ordered Mg0.5Cd0.5SiAs2 (space group I-4) by LDA → heat of formation -0.20 eV atom⁻¹
Cu2Zn4AlSi (space group P-6m2), same cell size and shape as Pt2Zn4AlSi by r²SCAN → average nearest-neighbor distance 2.519 Å, mean bond length between the Cu site and its 11 nearest neighbours 2.657 Å
Ga7N2P4As (space group R3m) by PBEsol → heat of formation -0.23 eV atom⁻¹
ScHf3C2S2 (space group P3m1) by r²SCAN → D(E) averaged from about 0.2 eV below to about 0.2 eV above E_F 0.327 states/eV per atom
CaPS3 (space group R-3) by rVV10 → hole conductivity effective mass (directional harmonic mean) 1.480 mₑ, shear modulus (VRH average) 14.94 GPa, Young's modulus (Voigt–Reuss–Hill average) 37.75 GPa, elastic constant C11 73.99 GPa, elastic constant C12 25.08 GPa, elastic constant C13 10.12 GPa
SrTaP2O8 (space group C2/m) by PET-OMat-S (machine-learned potential) → mean atomic volume 14.1 Å³/atom
Li3TaS3Te (space group R3m) by PBEsol → hole conductivity effective mass (directional harmonic mean) 1.718 mₑ, shear modulus (VRH average) 5.99 GPa, Young's modulus (Voigt–Reuss–Hill average) 15.18 GPa, elastic constant C11 19.73 GPa, elastic constant C12 5.52 GPa
thortveitite-type Sc2Ge2O7 (space group C2/m), -1.5% biaxial strain in the (100) plane by PBEsol → computed band-gap energy 4.43 eV
HfPdGeSi (space group Pmn2_1) by HSE12 → mean atomic volume 17.3 Å³/atom
NbMoCN (space group R3m), at 5 GPa by LDA → mean atomic volume 10.3 Å³/atom
SrB2C2 (space group I4/mcm) by PBEsol+D3 (remark: doubtful: the gap is so narrow that the bands may be inverted) → electron band mass 0.78 mₑ
InAl2N3 (space group I-4m2), P = 5 GPa by r²SCAN → (V − V_0)/V_0 -2.528 %
Ca4P2HI (space group R-3m) by PBEsol → computed minimum direct band gap 1.741 eV
La4SnSe3 (space group I4/mmm) by r²SCAN+D3(BJ) → D(E) averaged from about 0.4 eV below to about 0.4 eV above E_F 0.445 states/eV per atom
ScNiAs (space group F-43m), -1% biaxial strain in the (001) plane by LDA → mean atomic volume 15.2 Å³/atom
ZnAgCl3 (space group P-31m) by evGW0@r²SCAN → computed band-gap energy 4.77 eV